{"formula": "Ru(10-11) slab with adsorbed cyclo[C(CH(CH3)2)CHCH2C(CH3)CHCH]", "xc": "optB88-vdW//rev-vdW-DF2", "remark": "the same calculation in rev-vdW-DF2 missed its lab check", "formation energy ΔEf with respect to gaseous CH4 and H2 [eV]": 5.80}